When the etch step (*O)3Si(OH) + HF(g) → (*O)2SiF(OH) + *OH (HF breaking the Si-O back bond, with a neighbouring group of the surface as the proton's relay) on amorphous SiO2 with 1.4 free OH per nm² (at the Si that starts bonded to O at 1.62, O at 1.64, O at 1.64 and O at 1.66 Å, whose 1.64 Å bond breaks, 1.45 nm² cell) is calculated with transition-state theory on r2SCAN+rVV10 (remark: this method missed its lab check on barriers; one patch of a glass that a learned potential made; one site of one small amorphous model; other bonds change too; the surface is metastable, as it has a lower form), the base-10 logarithm of the first-order rate constant in s⁻¹ for reaction of the adsorbed reactant at 25 °C is -12.7, the base-10 logarithm of the first-order rate constant in s⁻¹ for reaction of the adsorbed reactant at 250 °C is -1.9 and the base-10 logarithm of the first-order rate constant in s⁻¹ for reaction of the adsorbed reactant at 600 °C is 3.7.